DFT results

DFT (PBEsol) run on α-cristobalite SiO2(101) surface with 4.9 single silanol groups per nm², band of the O-H stretch of weakly hydrogen-bonded OH bonded to Si (the lower in wavenumber of 2 such; one mode per cell) at the reacting site before the step O-HfBr3* + NH3 → O-HfBr2(NH2)* + HBr (earlier: HfBr4 binds at O-H and loses Br as HBr), 1.6 nm² cell (remark: not checked against measurements) finished: IR intensity per cell from the dynamic dipole normal to the surface = 150 km/mol